Calculated properties

* Mg$_{2}$Pt$_{6}$B (Fm-3m): PBEsol Poisson's ratio (Hill average) 0.361, longitudinal speed of sound in a polycrystal 4.331 km/s, transverse speed of sound in a polycrystal 2.018 km/s, elastic Debye temperature 277.6 K
* Sr$_{2}$NiCuSb$_{2}$ (P-6m2): HISS+SOC volume 25.7 Å³/atom
* GaBAs$_{2}$ (P-4m2), at 3 GPa: r2SCAN change in volume -2.832 %
* Ba$_{2}$SrMn$_{2}$O$_{8}$ (R-3m): r2SCAN+rVV10 formation energy -2.61 eV/atom
* Ba$_{4}$SrTe$_{5}$ (I4/mmm): PBEsol bulk modulus 33 GPa
* TaW$_{3}$B$_{4}$ (Pmm2): r2SCAN lattice constant a 3.098 Å, lattice constant b 3.194 Å, lattice constant c 8.529 Å, density 15.26 g/cm³, mean distance to the nearest neighbour 2.099 Å
* WS (P-6m2): LDA density of states within about 0.2 eV of the Fermi level 0.808 states/eV per atom, mean Fermi velocity 6.022 10⁵ m/s
* TaAu (P4/nmm): EAM (force field) (remark: doubtful: it relaxed to a cell whose proportions differ from the given one's by over 8%) lowest optical phonon at the zone centre (negative if imaginary) 79.94 cm⁻¹
* Ti$_{2}$Pt$_{2}$GeSi (R3m), -3% biaxial strain in the (0001) plane: PBEsol theoretical smallest direct gap 1.250 eV
* Ba$_{2}$TcH$_{7}$ (Cm), +6.75% shear strain between [001] and [010]: optB88-vdW theoretical band gap 1.49 eV
* Rh$_{2}$ZnAl (Fm-3m), +2% uniaxial strain along [001]: MACE-MPA-0 (machine-learned potential) volume 13.8 Å³/atom
* MoNb$_{2}$W$_{3}$ (P4/mmm): TPSS volume 16.4 Å³/atom
* TaAu$_{2}$ (I4/mmm): PBEsol (remark: doubtful: the cell is unstable against strain in DFT) elastic constant C11 187.6 GPa, elastic constant C12 242.4 GPa, elastic constant C13 199.2 GPa, elastic constant C33 261.2 GPa, elastic constant C44 96.27 GPa
* Si2CGe (Fmm2), -1.6% uniaxial strain along [001]: PBEsol density of states within about 0.2 eV of the Fermi level 0.063 states/eV per atom, energy relative to the unstrained cell 2.076 meV/atom, uniaxial stress, positive in tension -2.550 GPa
* SrAu4In (F-43m): PET-OMat-S (machine-learned potential) bulk modulus 79 GPa
* PtCu$_{3}$Al$_{4}$ (P4/mmm): SOGGA formation energy -0.38 eV/atom
* GaVO$_{4}$ (Cmcm): HSE06 theoretical band gap 4.71 eV
* CaN$_{2}$Cl$_{2}$ (C2/m): r2SCAN+D3(BJ) (remark: doubtful: two programs disagree under rVV10) mean electron effective mass 1.73 m_e
* HgSiSbH (P3m1): DD-RSH-CAM theoretical band gap 1.99 eV
* CsK2Br3 (P-3m1): r2SCAN hole mass (harmonic mean over directions) 1.609 m_e
* NbMoSi$_{4}$ (C2/m): optB88-vdW density of states within about 0.2 eV of the Fermi level 0.279 states/eV per atom
* CsErTe$_{2}$ (R-3m): PBEsol (remark: not the ground state) volume 37.8 Å³/atom
* ZrSn2CuN (P4/mmm): mBEEF (remark: doubtful) density of states within about 0.2 eV of the Fermi level 0.433 states/eV per atom
* TiNbWRu (Pmmm): r2SCAN volume 15.7 Å³/atom